Computed values

According to DSH, NaMg2AlS4 in I-42m has a calculated electronic band gap of 5.51 eV. According to MACE-MPA-0 (machine-learned potential), the Mo-Cu-Ag compound Mo2Cu3Ag3 in Amm2 has an atomic volume of 15.5 A^3/atom. At the PET-OMAD-S (machine-learned potential) level, Ga3AlP2As2 in Cmm2 shows a G_VRH of 39.99 GPa, a Young's modulus (Voigt–Reuss–Hill average) of 101.3 GPa, a VRH Poisson's ratio of 0.267, a Vickers hardness (empirical model) of 6.038 GPa, a polycrystalline longitudinal sound velocity of 5.389 km s⁻¹ and a S-wave velocity of the polycrystalline material of 3.037 km s⁻¹. According to DFT-LDA, CaAl2Si2O8 in P-3 (remark: doubtful: it includes the strain energy of another functional's geometry) has a formation energy from the elements of -3.36 eV atom⁻¹. In the lab, CaAl2Si2O8 (anorthite, P-1) shows a formation enthalpy of -1009.2 kcal/mol (298 K).